When Ni replacing Cu (Ni_Cu) in lautite (CuAsS) (substituted fraction x = 1/8) is calculated with PBE, the average DOS within approximately ±0.4 eV of the Fermi level is 0.190 states/eV per atom.
When NbMoSe4 in P-6m2 is calculated with PBE+D3(BJ), the average DOS within approximately ±0.4 eV of the Fermi level is 0.397 states/eV per atom.
When a neutral vacant Te site (Va_Te) in WTaSe3Te in P3m1 (24-atom host supercell) is calculated with PBE+D3(BJ), the average DOS within approximately ±0.4 eV of the Fermi level is 0.370 states/eV per atom.
We ran r²SCAN on Cu3Se2 in Cm (remark: doubtful) and found that its average DOS within approximately ±0.4 eV of the Fermi level is 0.556 states/eV per atom.
We ran PBE on RuFe2Ni3 in P4/mmm and found that its average DOS within approximately ±0.4 eV of the Fermi level is 0.956 states/eV per atom, its DOS spin polarization near E_F is -24.53 % and its maximum site-projected spin moment is 2.781 μ_B.
We ran PBE on Nb3Cl8 in P-3m1 (remark: doubtful) and found that its average DOS within approximately ±0.4 eV of the Fermi level is 0.251 states/eV per atom.
We ran PBEsol on a neutral vacant Pt site (Va_Pt) in Fe9CoPt2 in P2/m (24-atom host supercell) and found that its average DOS within approximately ±0.4 eV of the Fermi level is 0.815 states/eV per atom, its DOS spin polarization near E_F is -35.91 %, its total spin moment per cell is 52.84 μ_B and its maximum site-projected spin moment is 2.821 μ_B.
We ran rSCAN on Bi replacing Nb (Bi_Nb) in NbCrN in P4/nmm (25% Bi doping) and found that its average DOS within approximately ±0.4 eV of the Fermi level is 0.474 states/eV per atom.
We ran PBEsol on Ge3C2 in Cm and found that its average DOS within approximately ±0.4 eV of the Fermi level is 0.205 states/eV per atom.
We ran rVV10 on N substituting for O in alpha-SnO in P4/nmm (25% N) and found that its average DOS within approximately ±0.4 eV of the Fermi level is 0.231 states/eV per atom.
When Pb replacing Sn (Pb_Sn) (site 1 of 2) in Ag5CuSn2 in Pm (12.5% Pb doping) is calculated with PBEsol, the average DOS within approximately ±0.4 eV of the Fermi level is 0.259 states/eV per atom.
When Ga substituting for Si in LaPt3Si in Pmm2 (1 in 6) is calculated with r²SCAN, the average DOS within approximately ±0.4 eV of the Fermi level is 0.461 states/eV per atom.
We ran r²SCAN on ZrWSi in P-62m (remark: doubtful) and found that its average DOS within approximately ±0.4 eV of the Fermi level is 0.801 states/eV per atom.
When Al substituting for Si (site 3 of 6) in WSi3C4 in P3m1 (16.7% Al) is calculated with SCAN, the average DOS within approximately ±0.4 eV of the Fermi level is 0.264 states/eV per atom.
When a neutral vacant I site (Va_I) in LaIBr in P-6m2 (24-atom host supercell) is calculated with PBE+D3(BJ) (remark: doubtful), the average DOS within approximately ±0.4 eV of the Fermi level is 0.891 states/eV per atom.
We ran r2SCAN+D3(BJ) on HfTaTe4 in P-3m1 and found that its average DOS within approximately ±0.4 eV of the Fermi level is 0.411 states/eV per atom.
We ran PBEsol on the neutral H interstitial (H_i) in TaMoN2 in P3m1 (32-atom host supercell) and found that its average DOS within approximately ±0.4 eV of the Fermi level is 0.310 states/eV per atom.
When the neutral vacancy (Va_Mg) (site 1 of 2) in Mg in R-3m (27-atom host supercell) is calculated with PBE, the average DOS within approximately ±0.4 eV of the Fermi level is 0.458 states/eV per atom.
We ran LDA on W substituting for Mo in MoNbTe4 in P-6m2 (1 in 4) and found that its average DOS within approximately ±0.4 eV of the Fermi level is 0.458 states/eV per atom.
When Zr2NbCN2 in Cm is calculated with r²SCAN, the average DOS within approximately ±0.4 eV of the Fermi level is 0.441 states/eV per atom.
We ran PBEsol on a neutral W antisite on the Ti site (W_Ti) (site 1 of 3) in Ti3WAl8 in Amm2 (36-atom host supercell) and found that its average DOS within approximately ±0.4 eV of the Fermi level is 0.530 states/eV per atom.
When a neutral vacant Si site (Va_Si) in FeB-type TiSi in Pnma (32-atom host supercell) is calculated with PBE, the average DOS within approximately ±0.4 eV of the Fermi level is 0.575 states/eV per atom.
When MnSi2 in I4/mcm is calculated with PBE, the average DOS within approximately ±0.4 eV of the Fermi level is 0.660 states/eV per atom.
We ran rVV10 on SiSn in P1 and found that its average DOS within approximately ±0.4 eV of the Fermi level is 0.105 states/eV per atom.
We ran PBEsol on a neutral Ge-on-Si antisite (site 4 of 4) in Pt2GeSi in Pm (32-atom cell) and found that its average DOS within approximately ±0.4 eV of the Fermi level is 0.259 states/eV per atom.
We ran PBEsol on C3Si7 in Imm2 and found that its average DOS within approximately ±0.4 eV of the Fermi level is 0.186 states/eV per atom.
When a neutral vacant Ta site (Va_Ta) in TaW6Mo in P2/m (32-atom host supercell) is calculated with PBE, the average DOS within approximately ±0.4 eV of the Fermi level is 0.500 states/eV per atom.
We ran PBEsol on Ga replacing Si (Ga_Si) in Si2CGe in P-4m2 (6.25% Ga doping) and found that its average DOS within approximately ±0.4 eV of the Fermi level is 0.168 states/eV per atom.
We ran PBE+D3(BJ) on ordered VSe0.5Te1.5 in P3m1 and found that its average DOS within approximately ±0.4 eV of the Fermi level is 0.582 states/eV per atom, its DOS spin polarization near E_F is -20.48 % and its maximum site-projected spin moment is 0.835 μ_B.
We ran PBEsol on a neutral vacant Cu site (Va_Cu) (site 1 of 4) in Cu6AlSn in Pmm2 (32-atom host supercell) and found that its average DOS within approximately ±0.4 eV of the Fermi level is 0.304 states/eV per atom.
When Ba replacing La (Ba_La) (next to 16 Al) in La2CuAl7 in P4mm (25% Ba doping) is calculated with WC, the average DOS within approximately ±0.4 eV of the Fermi level is 0.331 states/eV per atom.
We ran PBEsol on Au4Al5Ga3 in P-43m and found that its average DOS within approximately ±0.4 eV of the Fermi level is 0.309 states/eV per atom and its formation energy referenced to the Fm-3m phases of AuGa2 and AuAl2 is 3.475 meV per atom.